First-principles data

RPBE on PBEsol geometries run on elemental tantalum (Ta) (Im-3m, No. 229), Ta-site Mg impurity at the mixed dislocation (b = 1/2⟨111⟩, character angle 71°), Burgers vector 1/2⟨111⟩, line along ⟨111⟩, glide plane (110), one defect per 8.5 Å of line (remark: the same calculation in r2SCAN missed its lab check) finished: binding energy to the dislocation (positive if they attract) = 0.26 eV
HSE06 on r2SCAN geometries run on elemental silicon (Si) (Fd-3m, No. 227), Mn_i at the undissociated 60° dislocation core, Burgers vector 1/2⟨110⟩, line along ⟨110⟩, glide plane (111), core structure: glide set, with a 5/7 ring and its core atoms paired along the line, one defect per 15.4 Å of line (remark: the same calculation in r2SCAN missed its lab check) finished: binding energy to the dislocation (positive if they attract, Fermi level 0.23 eV above the valence band) = 0.59 eV, binding energy to the dislocation (positive if they attract, Fermi level 0.73 eV above the valence band) = 0.76 eV
r2SCAN run on SiC (P63mc), Nb on Si's site at the C core of the basal 90° Shockley partial, 4H polytype, Burgers vector 1/3⟨1-100⟩, line along ⟨11-20⟩, glide plane (0001), core structure: glide set, with the double-period reconstruction, one defect per 12.3 Å of line (remark: this method missed its lab check in Si; an electronic state is unsure) finished: binding energy to the dislocation (positive if they attract, Fermi level at mid-gap, charge -1 at the core and +1 in the bulk) = 1.52 eV, binding energy to the dislocation (positive if they attract, charge +1) = 0.94 eV, binding energy to the dislocation (positive if they attract, charge 0) = 1.52 eV, binding energy to the dislocation (positive if they attract, charge -1) = 3.13 eV
r2SCAN run on AlAs (F-43m), interstitial H at the Al core of the 30° Shockley partial, Burgers vector 1/6⟨112⟩, line along ⟨110⟩, glide plane (111), core structure: glide set, with its core atoms paired along the line, one defect per 16.1 Å of line (remark: this method missed its lab check in Si; includes the potential of a charged line, which depends on the cell) finished: binding energy to the dislocation (positive if they attract, Fermi level 0.69 eV above the valence band) = 2.27 eV, binding energy to the dislocation (positive if they attract, Fermi level 1.4 eV above the valence band) = 1.09 eV